Calculated properties

transition-state theory with Eckart tunneling on CCSD(T)//ωB97X-D3(BJ) run on vapor-phase conversion of MoO₂F₂ and SiH(CH₃)₃ into MoH(O)₂F and SiF(CH₃)₃ by exchange of ligands (remark: not checked against measurements; its basis overbinds saddles with such heavy atoms, so the barrier is probably too low) finished: log10 of the high-pressure-limit rate constant (cm³ molecule⁻¹ s⁻¹) at 100 °C = -20.4, log10 of the high-pressure-limit rate constant (cm³ molecule⁻¹ s⁻¹) at 200 °C = -19.2, log10 of the high-pressure-limit rate constant (cm³ molecule⁻¹ s⁻¹) at 300 °C = -18.4, log10 of the high-pressure-limit rate constant (cm³ molecule⁻¹ s⁻¹) at 400 °C = -17.9
transition-state theory with Eckart tunneling on r2SCAN-D4//ωB97X-D3(BJ) run on homogeneous gas reaction Si(CH₃)₄ + Cl → Si(CH₂)(CH₃)₃ + HCl (abstraction by Cl) finished: log10 of the high-pressure-limit rate constant (cm³ molecule⁻¹ s⁻¹) at 100 °C = -9.4, log10 of the high-pressure-limit rate constant (cm³ molecule⁻¹ s⁻¹) at 200 °C = -9.3, log10 of the high-pressure-limit rate constant (cm³ molecule⁻¹ s⁻¹) at 300 °C = -9.3, log10 of the high-pressure-limit rate constant (cm³ molecule⁻¹ s⁻¹) at 400 °C = -9.2
transition-state theory with Eckart tunneling on PBE0-D3(BJ)//ωB97X-D3(BJ) run on vapor-phase conversion of Ga(C₂H₅)₃ and NH₂ into Ga(C₂H₄)(C₂H₅)₂ and NH₃ by an abstraction mechanism (remark: overstated, as the saddle lies below the reactants) finished: log10 of the high-pressure-limit rate constant (cm³ molecule⁻¹ s⁻¹) at 100 °C = -9.2, log10 of the high-pressure-limit rate constant (cm³ molecule⁻¹ s⁻¹) at 200 °C = -9.2, log10 of the high-pressure-limit rate constant (cm³ molecule⁻¹ s⁻¹) at 300 °C = -9.2, log10 of the high-pressure-limit rate constant (cm³ molecule⁻¹ s⁻¹) at 400 °C = -9.3
transition-state theory with Eckart tunneling on PBE0-D3(BJ)//ωB97X-D3(BJ) run on gas-phase protolysis TaH3Cp2 + CH3OH → TaH2(CH3O)Cp2 + H2 (remark: the same calculation in ωB97M-V missed its lab check on rates) finished: log10 of the high-pressure-limit rate constant (cm³ molecule⁻¹ s⁻¹) at 100 °C = -32.4, log10 of the high-pressure-limit rate constant (cm³ molecule⁻¹ s⁻¹) at 200 °C = -28.6, log10 of the high-pressure-limit rate constant (cm³ molecule⁻¹ s⁻¹) at 300 °C = -26.0, log10 of the high-pressure-limit rate constant (cm³ molecule⁻¹ s⁻¹) at 400 °C = -24.2